DFT results

## reaction Ru(dmbd)(CO)3* → Ru(CO)3* + dmbd* on Ru(0001), dmbd: 2,3-dimethylbutadiene
harmonic transition-state theory on optB88-vdW//rev-vdW-DF2 results
remark: the same calculation in rev-vdW-DF2 missed its lab check on barriers; the path may rise further; only an estimate, as no saddle converged
base-10 logarithm of the per-site reverse rate constant in s⁻¹ at 300 °C and unit coverages: -1.7
log10 of the reactive uptake coefficient per gas-surface collision at T = 300 °C: 0.0

## NH3* + Cl* → NH2* + HCl* step on the (110) surface of IrAl with mixed Al/Ir termination
harmonic transition-state theory on rev-vdW-DF2 results
remark: this method missed its lab check on barriers
base-10 logarithm of the per-site reverse rate constant in s⁻¹ at 300 °C and unit coverages: 9.8